DFT results

Formula & Space group & Case & Method & Result \\
\hline
HfTaNb$_2$N$_4$ & P2/m & - & DFT (r2SCAN) & near-Fermi-level density of states (DOS, window half-width ≈ 0.2 eV) 0.381 states/eV per atom \\
LiPS$_3$ & C2/m & uniaxial [010] strain of +2% & DFT-PBE & strain-induced change in total energy 0.332 meV atom⁻¹; uniaxial normal stress (compression negative) 0.363 GPa \\
ScCu$_2$AlO$_4$ & C2/m & under biaxial strain of +1% in the (001) plane & DFT-PBEsol & strain-induced change in total energy 2.056 meV atom⁻¹; average in-plane stress (tensile positive) 3.144 GPa \\
Al$_2$AsPO$_8$ & P222 & - & DFT (LDA) & theoretical lowest direct bandgap 3.396 eV \\